Formula & System & Method & Remark & Result \\
\hline
dissociation of adsorbed Al(N(CH$_{3}$)$_{2}$)(ethylcyclopentadienyl) into adsorbed Al(ethylcyclopentadienyl) and adsorbed N(CH$_{3}$)$_{2}$ on the Al/Ru-terminated (110) surface of RuAl & - & rev-vdW-DF2 & this method puts whole depositions too far uphill; an adsorbate's ring lies on the surface, and has nearly left its metal & reaction energy for separately adsorbed reactants and products 0.47 eV \\
surface reaction COH_ads → CO_ads + H_ads on single-crystal Ir(100) & - & r2SCAN+rVV10//rev-vdW-DF2 & not checked against measurements & reaction energy for separately adsorbed reactants and products -0.93 eV \\
reaction SiH2I2* → SiH2I* + I* on Si-terminated IrSi(011) (axes b < a < c) precovered with 4.4 PF3 per nm² & 1.57 nm² cell & r2SCAN+rVV10//rev-vdW-DF2 & not checked against measurements; an adsorbed state may be short-lived & reaction energy for separately adsorbed reactants and products -0.49 eV \\
SiH$_{2}$I$_{2}$* → SiHI$_{2}$* + H* on NbSi$_{2}$(10-12), Si-terminated, 7.8 CH$_{3}$ nm⁻² precoverage & 1.53 nm² cell & rev-vdW-DF2 & not checked against measurements; the surface itself rearranges; an adsorbed state may be short-lived; it may split as it lands; the layer rearranges into a higher form than its reference, and a lower one may exist; an adsorbate has partly split; may include a further rebuilding of the surface & reaction energy for separately adsorbed reactants and products -0.53 eV \\
bare InAs(110) & etch step (*AsF)(*F)2InF → the surface without it + InF3(g) (InF3 leaving; once the site has reacted with 3 F2), 1.57 nm² cell & r2SCAN+rVV10 & not checked against measurements; it's only for a move to another site & reaction energy with the products still adsorbed 0.00 eV \\
clean surface of amorphous HfO$_{2}$ & etch step Br2(g) → Br (on 1 Hf and 1 O) + Br (on 1 Hf) (Br2 breaking its Br-Br bond), 1.19 nm² cell & ωB97M-V//r2SCAN+rVV10 & not checked against measurements; one patch of a glass that a learned potential made & reaction energy ΔE$_{r}$ from the isolated reactants to the product -1.19 eV; ΔE$_{rxn}$ for the same dissociation from isolated reactants to the lowest-energy product located (not necessarily the bonding shown in the equation) -1.67 eV \\
reaction N2H4* → 2 NH2* on Ru(0001) precovered with 1.9 (MeCp) per nm² & 1.59 nm² cell & r2SCAN+rVV10//rev-vdW-DF2 & not checked against measurements & reaction energy for separately adsorbed reactants and products -2.04 eV \\
splitting of surface-bound Ta(CH$_{3}$OH)(CH$_{3}$O)$_{2}$N into surface-bound Ta(CH$_{3}$O)$_{2}$N and CH$_{3}$OH on the nitrogen-terminated (10-11) face of the epsilon phase of TaN & - & rev-vdW-DF2 & this method puts whole depositions too far uphill & reaction energy for separately adsorbed reactants and products -0.59 eV \\
CH$_{3}$OH* → CH$_{2}$OH* + H* on Rh(111) at a MeCp precoverage of 1.9 nm⁻² & 1.57 nm² cell & r2SCAN+rVV10//rev-vdW-DF2 & not checked against measurements; the slab's lower magnetic state isn't used & reaction energy for separately adsorbed reactants and products -0.26 eV \\
the reaction Al(acac)(CH3)2* → Al(acac)(CH3)* + CH3* on Pt(111) & acac: acetylacetonate & optB88-vdW//rev-vdW-DF2 & this method puts whole depositions too far uphill; a bond is so stretched that an adsorbate may be little more than its pieces & reaction energy for separately adsorbed reactants and products -1.19 eV \\
CHOH* → COH* + H* step on Al-terminated D0₂₃-ZrAl$_{3}$(110) & - & optB88-vdW//rev-vdW-DF2 & not checked against measurements & reaction energy for separately adsorbed reactants and products 0.46 eV \\
dissociation of SiHBr$_{3}$* into SiBr$_{3}$* and H* on the Si-terminated HfSi(210) surface (lattice parameters b < c < a) & - & RPBE//rev-vdW-DF2 & not checked against measurements & reaction energy for separately adsorbed reactants and products -0.40 eV \\
reaction CoO(EtCp)* → Co(EtCp)* + O* on Co(0001) & - & rev-vdW-DF2 & this method puts whole depositions too far uphill & reaction energy for separately adsorbed reactants and products 0.08 eV \\
the reaction MoH(NH3)Cp2* → Mo(NH3)Cp2* + H* on Mo/N-terminated β-Mo2N(001) & - & rev-vdW-DF2 & this method puts whole depositions too far uphill; an adsorbate's ring lies on the surface, and has nearly left its metal & reaction energy for separately adsorbed reactants and products -0.02 eV \\
scission of surface-bound Co(CH$_{2}$CHCH$_{2}$)(CO)$_{3}$ into surface-bound Co(CH$_{2}$CHCH$_{2}$)(CO)$_{2}$ and CO on the Co/Si termination of CoSi$_{2}$(110) & - & r2SCAN+rVV10//rev-vdW-DF2 & this method puts whole depositions too far uphill; an adsorbed state has a lower form, perhaps behind a barrier & reaction energy for separately adsorbed reactants and products -2.95 eV \\
glassy Hf$_{2}$Si$_{2}$O$_{5}$N$_{2}$ & reaction Hf-O + HCl → Hf-Cl + H-O of one molecule with one Hf-O bond, at one 2.22 Å bond picked as typical, with the attacked Hf bonded to 4 O and 2 N, and the leaving O to 1 Si and 2 Hf at angles of 93° and 135° to the bond & r2SCAN on r2SCAN+rVV10 geometries & the same calculation in r2SCAN+rVV10 missed its lab check on reaction energies; a learned potential made the glass; other bonds change too; the search is unsure in glasses with a metal; the molecule splits at another bond first & ΔE$_{r}$ with respect to the isolated gas molecule and the empty glass host (exothermic if < 0) 0.10 eV \\